Calculated properties

r2SCAN gives MnIr4Al5 [P4/mmm] (on the lattice of MnCo4Al5) a density of states within about 0.2 eV of the Fermi level of 0.245 states/eV per atom, a spin polarisation near the Fermi level of -68.55 % and a largest spin moment on one atom of 1.390 μB. TASK predicts that In2AlAs2Sb [P-3m1] has a density of states within about 0.2 eV of the Fermi level of 0.366 states/eV per atom. HSE06 gives PbSn2Mg2Te5 [I4mm] (ε_[110] = +2%, uniaxial) a calculated band gap of 0.71 eV. HSE06 gives LaNiAl [P-6m2] a density of states within about 0.2 eV of the Fermi level of 0.691 states/eV per atom and a mean Fermi velocity of 4.698 10⁵ m/s.